Simulation summary

According to PW91, an isolated sheet of MoW3S7Te (ε_biax = +2.4% in plane) (remark: doubtful) has an ionization potential of 5.2 eV.
At the PBE level, TaAlPb2O6 (space group P4/mmm, no. 123) (remark: doubtful: it includes the strain energy of another functional's geometry) shows an E_form of -2.2 eV/atom.
According to PBEsol, an isolated sheet of WSSe has a nearest-neighbor distance averaged over all atoms of 2.437 Å, a geometric thickness (center to center of the outermost atoms) of 3.380 Å, a unit-cell parameter a of 3.208 Å, a cell length b of 5.548 Å and an average distance from the W site to its 6 nearest neighbors of 2.461 Å.
At the PBE level, VTaCSi (space group R3m, no. 160) ((0001) biaxial strain, ε_∥ = +2.25%, ε_⊥ = 0) (remark: doubtful) shows a strain energy per atom of 14.87 meV per atom.
According to PBEsol, Zr2CN (space group R-3m, no. 166) (-0.75% uniaxial strain parallel to [11-20]) has a unit-cell parameter a of 3.262 Å, a lattice parameter c of 16.02 Å, a ρ of 7.066 g/cm3, a nearest-neighbor distance averaged over all atoms of 2.300 Å, a shortest center-to-vertex distance in the Zr coordination polyhedron of 2.297 Å and a longest Zr–neighbour distance in the first coordination sphere of 2.317 Å.
At the PBEsol level, PbCdSeTe (space group R3m) shows an average volume per atom of 28 Å^3/atom.
At the PBE+D3(BJ) level, selenium (Se) (space group P3_121, no. 152) (+1.5% equibiaxial strain in (0001)) shows a lowest optical-branch frequency at the BZ center (negative for an imaginary mode) of 121.4 1/cm.
At the PBEsol level, ZrMgLi2O4 (space group I-4m2, no. 119) (+1.6% [001] uniaxial strain, lateral dimensions fixed) shows a calculated E_gap of 3.1 eV.
At the PET-OMat-S (machine-learned potential) level, GdLaH6 (space group R-3m, no. 166) (remark: without LO-TO splitting) shows a highest-frequency Γ mode without LO–TO splitting of 1118 1/cm.
According to MACE-MPA-0+D3(BJ) (machine-learned potential), RbCs2I3 (space group I4/mmm, no. 139) (-1.5% uniaxial strain parallel to [001]) has a lowest optical-branch frequency at the BZ center (negative for an imaginary mode) of 11.36 1/cm.
At the PBEsol level, Zn2SeS (space group P-4m2, no. 115) (+2% equibiaxial strain in (001)) (remark: without LO-TO splitting) shows a highest-frequency Γ mode without LO–TO splitting of 279 1/cm.
According to PBEsol, Cu2FeWSb2 (space group P4mm, no. 99) (+3% uniaxial strain parallel to [110]) has an average strain perpendicular to the loading direction of -0.691 %.